DFT results

Within SOGGA, a (110)-oriented film of IrCo2Al (thickness ≈ 7 Å) is found to have a total magnetic moment per atom of 0.22 μB per atom.
Within PBEsol, the (110) surface of Cs2NaTiF6 [Fm-3m] (9.3 Å film) is found to have a total magnetic moment per atom of 0.10 μB per atom.
Within r2SCAN, the (10-10) facet of rhombohedral PtNi3 [R-3m, #166] (slab thickness = 5.3 Å) is found to have a total magnetic moment per atom of 0.76 μB per atom.
Within HSEsol, the (10-10) facet of trigonal WTi2O6 [P-31m, #162] (slab thickness = 12.9 Å) is found to have a total magnetic moment per atom of 0.22 μB per atom.
tetragonal Co2Ni [I41/amd, #141] was studied in EV93, where its total magnetic moment per atom equals 1.35 μB per atom.
Within r2SCAN, the (11-20) facet of rhombohedral CoCu2Al [R3m, #160] (slab thickness = 7.8 Å) is found to have a total magnetic moment per atom of 0.40 μB per atom.
Within PBEsol, the (11-20) facet of rhombohedral NiCu3Al [R3m, #160] (slab thickness = 7.8 Å) is found to have a total magnetic moment per atom of 0.06 μB per atom.
Within optB88-vdW, the (010) surface of SrAgCrTe3 [P21/m] (8.4 Å film) is found to have a total magnetic moment per atom of 0.50 μB per atom.
Within WC, the (11-20) surface of NiCu5 [P-3m1] (7.5 Å film) is found to have a total magnetic moment per atom of 0.05 μB per atom.
Within HSE06, tetragonal CrCoPt2 [P4/mmm, #123] is found to have a total magnetic moment per atom of 1.53 μB per atom.
orthorhombic CrIn2Se2S2 [Imma, #74] was studied in HSE06, where its total magnetic moment per atom equals 0.51 μB per atom.
Within PBEsol, the (110) facet of tetragonal MnFe2PdNi2 [P4/mmm, #123] (slab thickness = 3.7 Å) is found to have a total magnetic moment per atom of 1.92 μB per atom.
The (10-10) facet of hexagonal GdAgSi [P-62m, #189] (slab thickness = 12.1 Å) was studied in HSEsol, where its total magnetic moment per atom equals 2.34 μB per atom.
A 2D slab of orthorhombic CuGeO3 [Pmma, #51] (2-layer-thick film) was studied in SCAN+rVV10 (remark: not the ground state), where its total magnetic moment per atom equals 0.20 μB per atom.
orthorhombic La3RhO7 [Cmcm, #63] was studied in r2SCAN, where its total magnetic moment per atom equals 0.18 μB per atom.
Within r2SCAN, the (110) surface of Zr3Fe [P4/mmm] (6.8 Å film) (remark: doubtful) is found to have a total magnetic moment per atom of 0.15 μB per atom.